DFT results

| formula | system | functional | peak magnitude of the restoring force acting on the H recoil [eV/Å] | height of the H atom above its initial position when the force peaks [Å] | polar emission angle as the H comes clear of the surface [°] | lateral kinetic energy of the H atom as it clears the surface [eV] | Ek(slab) when the H gets clear of the surface [eV] | maximum atomic displacement in the slab as the H atom clears the surface [Å] |
|---|---|---|---|---|---|---|---|---|
| GaAs(100)-(2×2), ending in As dimers with one H each | recoil ejection of H from the surface, single recoil event of 3.245 eV, outermost H knocked outward at 0° to the surface normal, 1 H-As bond to the substrate, 1.28 nm² supercell at 0 K | r²SCAN molecular dynamics | 2.87 | 0.53 | 19 | 0.02 | 0.02 | 0.03 |
| H-modified W(110) (1.2 H nm⁻² added to the bare surface) | recoil ejection of H from the surface, outward normal impulse on an outermost hydrogen atom bound to the surface via 3 tungsten neighbors, recoil energy 3.276 eV, one trajectory in a 0.85 nm² simulation cell at 0 K | r²SCAN molecular dynamics | 2.03 | 0.98 | 23 | 0.03 | 0.01 | 0.01 |